DFT results

Formula, System, Functional, Remark, Result
"thermally activated (plasma-free) ALD of NiSi₂ on NiSi₂(111) with Si termination, exposures in the order NiCl₂, SiHCl₃, H₂", "doses: 10 Pa for 2 s then 100 Pa for 10 s then 100 Pa for 10 s, with 5 s purges", a mean-field microkinetic model on r²SCAN+rVV10//rev-vdW-DF2 (worse than guessing on published processes), "this model missed its lab check; growth from the precursor alone may be false; some by-products' volatility is assumed; saturation is unsure, as dense layers rebuild the surface; self-limited growth, off the film's composition", "net GPC (Ni, 200 °C) 0.30 atoms/nm²; net GPC (Si, 200 °C) 0.11 atoms/nm²; net GPC (Ni, 300 °C) 1.2 atoms/nm²; net GPC (Si, 300 °C) 0.60 atoms/nm²"
"thermal ALD of NiSi on Ni/Si-terminated NiSi(111) from NiCp2, then Si2H6", "doses: 10 Pa for 2 s then 100 Pa for 10 s, with 5 s purges", a mean-field microkinetic model on rev-vdW-DF2 (worse than guessing on published processes), "this model missed its lab check; the model has no sink for the precursor's carbon, so any that stays limits growth; no growth of NiSi, with solid SiC favoured; that may be false, as this functional puts deposition too far uphill; not yet steady", "net GPC (Ni, 100 °C) 0.00 atoms/nm²; net GPC (Si, 100 °C) 0.0098 atoms/nm²"